Calculated properties

orthorhombic VMoRhIr (Pmmm) / r²SCAN / unscreened plasma energy of free electrons 7.26 eV / least unscreened plasma energy over polarisations 7.13 eV / lowest plasmon 12.54 eV / sunlight absorbed by an opaque piece 33 % / daylight through a 10 nm film 9 % / width of hyperbolic range 0.00 eV